PET-OMAD-S (machine-learned potential) predicts that N1 Nb1 (I4_1md) (-2.25% (001) biaxial strain, out-of-plane dimension fixed) has an energy relative to the unstrained cell of 27.29 meV/atom and a mean in-plane stress, positive in tension of -19.75 GPa.

SevenNet-l3i5 (machine-learned potential) predicts that PtPdSi (P-62m) (-1.5% biaxial strain in the (0001) plane) has an energy relative to the unstrained cell of 3.770 meV/atom and a mean in-plane stress, positive in tension of -2.779 GPa.